Simulation summary

Task: estimate the r²SCAN result for volume diffusion of Ta in fcc Cu (remark: this method missed its lab check).
Answer: ΔE_sub of Ta relative to the most stable Ta state there 0.00 eV and excess energy of the Ta_Cu–V_Cu defect complex over the most favorable Ta state there 1.12 eV